DFT results

InNOZn (Pca2₁) by the study of doping limits (r2SCAN+rVV10, against HSE06's band edges) -> depth of the n-type pinning level below the bottom of the conduction band -1.03 eV, p-type pinning energy relative to the VBM 1.36 eV
Sm3SbO7 (Cmcm) by the study of doping limits (r2SCAN, against HSE06's band edges) -> depth of the n-type pinning level below the bottom of the conduction band 0.90 eV, p-type pinning energy relative to the VBM 0.98 eV